Task: estimate the r²SCAN result for LuAl(BO$_{3}$)$_{2}$ (space group R$\bar{3}$).
Answer: electron density of states mass 3.0 m_e, effective density of conduction states at 300 K 1.3e+20 per cm³, distance to the next conduction band 0.71 eV, hole mass 3.3 m_e, hole density of states mass 15 m_e and effective density of valence states at 300 K 1.5e+21 per cm³

Q: What does r2SCAN+U give for MgFeV(P$_{2}$O$_{7}$)$_{2}$ (space group P1)?
A: The electron density of states mass is 24 m_e, the effective density of conduction states at 300 K is 3e+21 per cm³, the distance to the next conduction band of its spin is 0.02 eV, the distance to the conduction bottom of the other spin is 1.90 eV, the hole mass is 27 m_e and the hole density of states mass is 11 m_e.

Task: estimate the r²SCAN result for TlSeO$_{3}$ (space group P2$_{1}$/c).
Answer: electron density of states mass 1.8 m_e, effective density of conduction states at 300 K 6e+19 per cm³, distance to the next conduction band 0.00 eV, hole mass 1.7 m_e, hole density of states mass 2.0 m_e and effective density of valence states at 300 K 7.4e+19 per cm³

Task: estimate the r²SCAN result for Na2NpO2Cl4 (space group C2/m).
Answer: electron density of states mass 13 m_e, effective density of conduction states at 300 K 1.2e+21 per cm³, distance to the next conduction band of its spin 0.01 eV, distance to the conduction bottom of the other spin 0.50 eV, hole density of states mass 27 m_e and effective density of valence states at 300 K 3.6e+21 per cm³

Q: What does r2SCAN+U+rVV10 give for V(BF$_{4}$)$_{2}$ (space group C2/m)?
A: The electron density of states mass is 28 m_e, the effective density of conduction states at 300 K is 3.8e+21 per cm³, the distance to the next conduction band of its spin is 0.14 eV, the distance to the conduction bottom of the other spin is 0.93 eV, the hole mass is 49 m_e and the hole density of states mass is 15 m_e.

Q: What does r2SCAN+rVV10 give for Li$_{4}$ZnBr$_{6}$ (space group Cc)?
A: The electron density of states mass is 0.38 m_e, the effective density of conduction states at 300 K is 5.8e+18 per cm³, the distance to the next conduction band is 0.99 eV, the hole mass is 3.3 m_e, the hole density of states mass is 4.7 m_e and the effective density of valence states at 300 K is 2.6e+20 per cm³.

Q: What does r²SCAN give for Cs3RbOs2O8 (space group P-3m1)?
A: The electron density of states mass is 9.6 m_e, the effective density of conduction states at 300 K is 7.5e+20 per cm³, the distance to the next conduction band of its spin is 0.01 eV, the hole mass is 29 m_e, the hole density of states mass is 16 m_e and the effective density of valence states at 300 K is 1.7e+21 per cm³.

Q: What does r2SCAN+rVV10 give for Cs$_{5}$H$_{3}$Br$_{2}$ (space group C2/m)?
A: The electron density of states mass is 2.7 m_e, the effective density of conduction states at 300 K is 1.1e+20 per cm³, the distance to the next conduction band is 0.09 eV, the hole mass is 6.1 m_e, the hole density of states mass is 6.8 m_e and the effective density of valence states at 300 K is 4.4e+20 per cm³.

Task: estimate the r2SCAN+rVV10 result for Tl$_{3}$Tm$_{2}$BiTe$_{6}$ (space group C2/m).
Answer: electron density of states mass 0.33 m_e, effective density of conduction states at 300 K 4.9e+18 per cm³, distance to the next conduction band 0.41 eV, hole mass 0.28 m_e, hole density of states mass 0.29 m_e and effective density of valence states at 300 K 3.9e+18 per cm³

Task: estimate the r²SCAN result for Sr2GaO3Cl (space group P4/nmm).
Answer: electron density of states mass 0.49 m_e, effective density of conduction states at 300 K 8.6e+18 per cm³, distance to the next conduction band 0.13 eV, hole mass 1.6 m_e, hole density of states mass 3.3 m_e and effective density of valence states at 300 K 1.5e+20 per cm³

Task: estimate the r²SCAN result for Na$_{2}$MgO$_{2}$ (space group P2$_{1}$/c).
Answer: electron density of states mass 0.39 m_e, effective density of conduction states at 300 K 6.1e+18 per cm³, distance to the next conduction band 2.29 eV, hole mass 5.5 m_e, hole density of states mass 14 m_e and effective density of valence states at 300 K 1.3e+21 per cm³

Q: What does r2SCAN+U give for Li$_{3}$Ni$_{2}$CoO$_{6}$ (space group C2/m)?
A: The electron density of states mass is 7.4 m_e, the effective density of conduction states at 300 K is 5.1e+20 per cm³, the distance to the next conduction band of its spin is 0.00 eV, the hole mass is 5.9 m_e, the hole density of states mass is 6.8 m_e and the effective density of valence states at 300 K is 4.5e+20 per cm³.